First-principles data

With r2SCAN, we obtain for V6Si5 [Ibam] a magnetic moment of 0.12 μB/atom. With PBEsol, with HSE06's band energies, we obtain for PtSiS [P2_13] (carriers: both) a μh (best axis, full matrix elements) of 510 cm²/(V s), a μ(m*_DOS/m0)^(3/2) for holes of 810 cm²/(V s), a momentum scattering time of holes of 110 fs, a magnitude of the thermoelectric power α for hole doping of 10¹⁸ cm⁻³ within that model of 470 μV K⁻¹, a relative contribution of acoustic modes to the resistivity of holes, to the nearest 5% of 5 % and a hole density-of-states effective mass (HSE06 bands) of 1.36 m_0. With r²SCAN+rVV10, we obtain for Ti2Ta3 [R-3m] an E_form of 0.07 eV/atom. Calculations on Sc2Ge2SeS4 [P-3m1] with r2SCAN yield a compression modulus of 32 GPa. Calculations on the MnAl6C4 (01-11) surface [P-3m1] with r2SCAN yield an electron work function of 3.70 eV. Calculations on YAlTiO5 [C2/c] with r2SCAN yield a D_calc of 4.34 g/cm³, an energy relative to competing phases of 71 meV/atom and a cohesion energy of 6.81 eV/atom. With Meep, on r²SCAN with the gap of G0W0 from r²SCAN, we obtain for Mg3BiN [Pm-3m] (gap: G0W0, wavelength: 365, period: 100, width: 30, height: 150) a WGP extinction ratio at 365 nm of 36.7 dB and a WGP transmittance at 365 nm of 55 %. With r²SCAN+rVV10, we obtain for Ta4C3P [P6_3/mmc] a rigidity modulus of 198 GPa and an E-modulus of 486 GPa. With r2SCAN, we obtain for TlCr3V2S8 [Cm] a maximum local magnetic moment of 2.73 Bohr magnetons, a saturation magnetic polarisation Js of 0.00 T and an energy by which FM order is favored over the best competing order of -20 meV per magnetic atom. With r2SCAN, we obtain for SrO2 [Immm] a high-frequency dielectric constant ε∞ of 2.97, a wavenumber of the lowest optical phonon at the Γ point of 24 cm^-1 and a highest Γ-point phonon frequency including LO–TO splitting of 884 cm^-1. With r2SCAN, we obtain for double perovskite Eu2HoTaO6 (remark: without scattering by spins) a r2SCAN phonon thermal conductivity in the a direction at 300 K from Boltzmann transport theory of 3.71 W/(m·K), a κL along b at 300 K (r2SCAN, phonon BTE) of 4.01 W/(m·K), a κph ∥ c (300 K, BTE, r2SCAN) of 4.12 W/(m·K), an isotope-pure κph at T = 300 K, averaged over directions (BTE, r2SCAN) of 3.97 W/(m·K) and a κL along the highest-κ direction at 300 K (r2SCAN, BTE) of 4.18 W/(m·K). With r2SCAN, we obtain for BaMn2As2 [I4/mmm] a rigidity modulus of 30 GPa and an E-modulus of 74 GPa.